We ran r2SCAN on a Ga atom (bonded to 4 O at 1.83 to 1.89 Å) in amorphous InGaZnO4 of low density (4.75 g/cm³) (defect-free, quenched sample 6) (remark: such values missed their lab check; a learned potential made the glass) and found that its ⁷¹Ga quadrupolar coupling constant C_Q is -18.2 MHz and its asymmetry parameter η of the electric field gradient tensor is 0.77.